{"formula": "amorphous-phase W2N", "case": "melt-quenched", "xc": "r2SCAN on PBEsol geometries", "remark": "a learned potential made the glass", "DOS(EF) [states/(eV atom)]": 0.46, "energy above the I41/amd crystal [eV/atom]": 0.157}
{"formula": "MoSi2", "sg": "I4/mmm", "case": "nitrogen atoms inserted at random interstitial positions, 3.2 per 100 lattice sites", "xc": "r2SCAN on PBEsol geometries", "Fermi-level DOS per atom [states/(eV atom)]": 0.10}
{"formula": "W", "sg": "Im-3m", "case": "substrate-free layer, 0.22 nm thick, parallel to the (110) plane, 1 atomic layer", "xc": "PBEsol on rescaled r2SCAN geometries", "Fermi-level DOS per atom [states/(eV atom)]": 1.78}
{"formula": "PtSi", "sg": "Pnma", "case": "oxygen atoms inserted at random interstitial positions, 6.0 per 100 lattice sites", "xc": "GGA-PBEsol", "remark": "the perfect host distorts too; many defects may have changed form on relaxing", "Fermi-level DOS per atom [states/(eV atom)]": 0.24}
{"formula": "Re2Al", "sg": "I4/mmm", "case": "randomly distributed substitutional Al on Re sites, 6.2 per 100 lattice sites, or 9% of the Re sites", "xc": "LDA on PBEsol geometries", "Fermi-level DOS per atom [states/(eV atom)]": 0.48}
{"formula": "CuAl2", "sg": "I4/mcm", "case": "substrate-free layer, 1.84 nm thick, parallel to the (110) plane, 17 atomic layers, both faces Al-terminated and cut 1.35 Å above the next Al layer, with 4.9 F atoms/nm² adsorbed in an ordered layer on the top face", "xc": "r²SCAN", "N(EF) per atom of the conductor [states/(eV atom)]": 0.313}
{"formula": "RuAl", "sg": "Pm-3m", "case": "free-standing 1.12 nm thick (111) film, 13 atomic layers, both faces Al-terminated", "xc": "RPBE on rescaled r2SCAN geometries", "Fermi-level DOS per atom [states/(eV atom)]": 1.13}
{"formula": "NiAl", "sg": "Pm-3m", "case": "isolated [100] nanowire with a diameter of 0.46 nm, made, 4 atoms per repeat, as Al2Ni2", "xc": "r²SCAN", "remark": "the relaxation wasn't fully converged; magnetic here, unlike the bulk, perhaps spuriously; its moments gain little, and may vanish with more k-points", "Fermi-level DOS per atom [states/(eV atom)]": 0.705}
{"formula": "TiN", "sg": "Fm-3m", "case": "substrate-free layer, 0.64 nm thick, parallel to the (100) plane, 3 atomic layers", "xc": "r²SCAN", "Fermi-level DOS per atom [states/(eV atom)]": 0.374}
{"formula": "WSi2", "sg": "I4/mmm", "case": "substrate-free layer, 0.78 nm thick, parallel to the (001) plane, 6 atomic layers, both faces Si-terminated and cut 1.29 Å above the next W layer", "xc": "PBEsol on rescaled r2SCAN geometries", "Fermi-level DOS per atom [states/(eV atom)]": 0.737}
{"formula": "Mo3Si", "sg": "Pm-3n", "case": "Mo lattice sites left vacant at random, 12.0 per 100 lattice sites, or 16% of the Mo sites", "xc": "r2SCAN on PBEsol geometries", "Fermi-level DOS per atom [states/(eV atom)]": 0.58}
{"formula": "NiSi", "sg": "Pnma", "case": "oxygen atoms inserted at random interstitial positions, 12.0 per 100 lattice sites", "xc": "LDA on PBEsol geometries", "remark": "a cell changed shape, which a film might not allow; not fully relaxed", "Fermi-level DOS per atom [states/(eV atom)]": 0.34}